Simulation summary

compound  symmetry  functional  result
Sc2HfN2  R-3m  DFT-r2SCAN  density of states at the Fermi level with spin-orbit coupling 0.37 per eV per atom; atomization energy per atom with SOC 6.40 eV atom⁻¹
BiCu3S4  Pmn21  DFT-r2SCAN  density of states at the Fermi level with spin-orbit coupling 0.77 per eV per atom
ThCF  C2/m  DFT-r2SCAN  density of states at the Fermi level with spin-orbit coupling 0.21 per eV per atom
HgGeS  Pmmn  r2SCAN+rVV10  density of states at the Fermi level with spin-orbit coupling 0.06 per eV per atom
Ba2ZrTe2S2  I4/mmm  r2SCAN+rVV10  density of states at the Fermi level with spin-orbit coupling 0.008 per eV per atom
BaFeIrO6  P312  r2SCAN+U  density of states at the Fermi level with spin-orbit coupling 0.16 per eV per atom
hexagonal Mn3Sn  -  DFT-r2SCAN  density of states at the Fermi level with spin-orbit coupling 0.72 per eV per atom
YbAu2Si2  I4/mmm  DFT-r2SCAN  density of states at the Fermi level with spin-orbit coupling 0.60 per eV per atom
YBi2Cu2O4Se2  I4/mmm  DFT-r2SCAN  density of states at the Fermi level with spin-orbit coupling 0.21 per eV per atom
Hg2SnGeAs4  I-4  r2SCAN+rVV10  density of states at the Fermi level with spin-orbit coupling 0.004 per eV per atom
Cu2CdGeTe2Se2  Fmm2  r2SCAN+rVV10  density of states at the Fermi level with spin-orbit coupling 0.008 per eV per atom
CdAlBiTe  R3m  r2SCAN+rVV10  density of states at the Fermi level with spin-orbit coupling 0.001 per eV per atom
HfTi2N4  Cmcm  DFT-r2SCAN  density of states at the Fermi level with spin-orbit coupling 0.06 per eV per atom; atomization energy per atom with SOC 6.66 eV atom⁻¹
CeBiOS2  P4/nmm  r2SCAN+rVV10  density of states at the Fermi level with spin-orbit coupling 0.72 per eV per atom
Hg2CdTe2Se  Cmc21  r2SCAN+rVV10  density of states at the Fermi level with spin-orbit coupling 0.001 per eV per atom
IrGe  Pnma  DFT-r2SCAN  density of states at the Fermi level with spin-orbit coupling 0.52 per eV per atom